Simulation summary

Crystal & Case & Theory & Remark & Thermochemical threshold at 0 K [eV] \\
\hline
dissociative ionization of gaseous Al(O2CH) by electron impact yielding Al⁺ + O2CH + 2 e⁻ & - & ωB97M-V//ωB97X-D3(BJ) & not checked against measurements & 11.18 \\
reaction SnH(SiH3)(g) + e⁻ → SnH⁻(g) + SiH3(g) & - & CCSD(T)//ωB97X-D3(BJ) & not checked against measurements & 0.98 \\
gas-phase DEA reaction SO2H2 + e⁻ → HSO2⁻ + H & - & B2GP-PLYP-D3(BJ)//ωB97X-D3(BJ) & not checked against measurements & 0.39 \\
gas-phase ion-pair formation e⁻ + AsH2(iPr) → AsH(iPr)⁺ (rearranged) + H⁻ + e⁻ & - & ωB97M-V//ωB97X-D3(BJ) & not checked against measurements & 10.03 \\
gas-phase dissociative electron attachment e⁻ + CH2(SiMe3)2 → CH2SiMe3⁻ + SiMe3 & parent molecule: bis(trimethylsilyl)methane & CCSD(T)//ωB97X-D3(BJ) & not checked against measurements & 3.05 \\
the gas-phase ion-pair formation e⁻ + Cu(PMe3) → Cu⁻ + PMe3⁺ + e⁻ & - & r²SCAN-D4//ωB97X-D3(BJ) & not checked against measurements & 7.44 \\
gas-phase ion-pair formation e⁻ + SeMe(CF3) → SeMe⁺ + CF3⁻ + e⁻ & - & r²SCAN-D4//ωB97X-D3(BJ) & not checked against measurements & 9.92 \\
the gas-phase ion-pair formation e⁻ + Ir(EtCp)(CO)2 → Ir(CO)2⁻ + EtCp⁺ + e⁻ & - & ωB97M-V//ωB97X-D3(BJ) & not checked against measurements; far from the other functionals; a ground state's spin is unsure & 10.35 \\
the gas-phase dissociative electron attachment e⁻ + InH(NMe2) → InH⁻ + NMe2 & - & PBE0-D3(BJ)//ωB97X-D3(BJ) & not checked against measurements & 0.67 \\
gas-phase electron–HCOCl collision process yielding the ClCO⁺ fragment ion, a neutral H atom and 2 free electrons & - & CCSD(T)//ωB97X-D3(BJ) & not checked against measurements & 12.18 \\
gas-phase electron–ZrOBr2 collision process yielding the ZrBr2⁺ fragment ion, a neutral O atom and 2 free electrons & - & ωB97M-V//ωB97X-D3(BJ) & not checked against measurements & 14.71 \\
gas-phase DEA reaction SiF3Cl + e⁻ → SiF3 + Cl⁻ & - & ωB97M-V//ωB97X-D3(BJ) & not checked against measurements & 1.52 \\